Calculated properties

At the r2SCAN+rVV10 level, a neutral C atom on Si's site in clean Si(001)-2×1, calculated in a cell of four dimers (in-plane supercell area of 1.18 nm²) shows a Hirshfeld charge of the C atom (in the second atomic layer) of -0.27 e.